Computed values

According to r2SCAN+D4, BaLuO6Cl in P312 has a hole effective mass (harmonic mean over directions) of 3.621 mₑ.

At the GAM level, BaInO$_6$I in P312 (remark: doubtful) shows a hole effective mass (harmonic mean over directions) of 5.425 mₑ.

At the MN15-L level, NaMgSb in F-43m shows a hole effective mass (harmonic mean over directions) of 0.306 mₑ.

According to PBEsol, LiTlI$_2$ in Cmcm has a hole effective mass (harmonic mean over directions) of 0.475 mₑ.

At the r2SCAN level, HgZn7S6Se2 in P3m1 shows a hole effective mass (harmonic mean over directions) of 0.536 mₑ.

According to PBEsol+D3(BJ), BaRaCaSO$_6$ in F$\bar{4}$3m (remark: doubtful) has a hole effective mass (harmonic mean over directions) of 2.245 mₑ.

At the LAK level, SrCaTiPtO6 in I-4 (remark: doubtful) shows a hole effective mass (harmonic mean over directions) of 1.912 mₑ.

According to N12, Ag2CdSiO4 in I-42m (remark: doubtful) has a hole effective mass (harmonic mean over directions) of 1.870 mₑ.